PBE gives the neutral Ge_Si defect (site 1 of 2) in Si2CGe [Pmc2_1] (vs. pure elements, 32 atoms/cell) a defect formation energy of 0.7 eV. HSE03 gives the (11-20) face of AlScCTe [R3m] (15.2 Å slab) an electron affinity of 3.8 eV. r2SCAN gives the Fe_W defect (site 1 of 4) in W4SeTe7 [Pm] (substituted fraction x = 1/8) a net spin moment of the cell of 2.016 μB and a largest spin moment on one atom of 2.694 μB. BLYP predicts that the (010) face of GeSc2SeTe3 [Imm2] (8.8 Å slab) has a calculated band gap of 0.5 eV. PBE+D3(BJ) gives the Cr_Ta defect in MoTaS4 [P-3m1] (substituted fraction x = 1/6) a density of states within about 0.4 eV of the Fermi level of 0.276 states/eV per atom, a spin polarisation near the Fermi level of -19.44 %, a net spin moment of the cell of 1.954 μB and a largest spin moment on one atom of 1.473 μB. TPSS gives Cu substituting for Zn (site 1 of 4) in MgZn2O3 [P3m1] (1 in 12) a net spin moment of the cell of 1 μB and a largest spin moment on one atom of 0.595 μB. r2SCAN gives the (10-10) face of 4H-silicon carbide (H-terminated 10.7 Å slab) an electron affinity of 2.2 eV. PBE gives a thin film exposing the (110) face of indium monotelluride (ca. 11 Å thick, outermost indium exchanged for germanium) (remark: doubtful) a density of states within about 0.2 eV of the Fermi level of 0.426 states/eV per atom. PBE gives TiGe2O6 [C2] an energy of formation of -2.0 eV/atom. PBE+D3(BJ) predicts that a nanosheet of 3R-molybdenum disulfide [R3m] (number of layers: 5) (remark: doubtful) has an electron affinity of 4.5 eV. Measurements on MoS2 (P63/mmc) find an electron affinity of 4 eV. PBEsol predicts that a nanosheet of GeTiO3 [R-3] (1-layer) has an ionization energy of 5.7 eV. PBE predicts that the (001) face of orthorhombic manganese phosphide (5.9 Å slab) has a mean distance to the nearest neighbour of 2.284 Å, a distance between the film's outermost nuclei of 5.177 Å and a shortest distance between two atoms of 2.250 Å. PBE predicts that the (010) face of CrB-type YGe (5.4 Å slab) has a surface energy of 1.0 J/m2. PBEsol gives In3Al2P4Sb [Cm] a lattice constant a of 21.53 Å, a lattice constant b of 4.116 Å, a lattice constant c of 5.806 Å, a density of 4.314 g/cm³, a mean distance to the nearest neighbour of 2.467 Å and a β of the conventional cell of 105.5 °. HSE06@PBE gives the (010) face of Ga3As2Sb [Imm2] (18.6 Å slab) a calculated smallest direct gap of 1.138 eV. PBE+D3(BJ) predicts that cadmium selenide [P4/nmm] has an elastic constant C44 of 19.69 GPa. PBE gives the (101) face of ditantalum silicide [I4/mcm] (9.7 Å slab) a work function of 4.1 eV. MACE-MPA-0+D3(BJ) (machine-learned potential) gives the (010) face of monoclinic lanthanum niobate (17.1 Å slab) a surface energy of 1.2 J/m2. PBE gives the neutral Al_As defect (site 4 of 4) in Al3As2Sb [P3m1] (vs. pure elements, 36 atoms/cell) a defect formation energy of 3.2 eV. PBE predicts that SnO2 [I-4] has an energy of formation of -1.3 eV/atom. When SnO2 (tetragonal, P42/mnm) is measured, the formation enthalpy is -577.63 kJ/mol (298 K). r2SCAN predicts that AlInScYN4 [Pm] (remark: doubtful: it includes the strain energy of another functional's geometry) has an energy of formation of -1.3 eV/atom. PBE predicts that Zr substituting for Nb (site 2 of 2) in NbMoN2 [P3m1] (1 in 8) has a lattice constant a of 2.910 Å, a lattice constant c of 11.54 Å, a mean distance from the doped site to its 6 nearest neighbours of 2.299 Å and a change in volume per atom of 0.810 %. PBEsol gives the (110) face of MoGeSi [I4mm] (7.0 Å slab) a work function of 4.3 eV. PBE predicts that the Se_Sb defect (site 1 of 2) in In3As2Sb [Pm] (substituted fraction x = 1/4) (remark: doubtful) has a substitution energy of -0.6 eV.